Calculated properties

According to MACE-MPA-0 (machine-learned potential), ZnSiPSb (space group Cc, No. 9) has a θD from elastic constants of 303.1 K.

According to HSE12, YAuSTe (space group R3̄m, No. 166) has a θD from elastic constants of 181.7 K.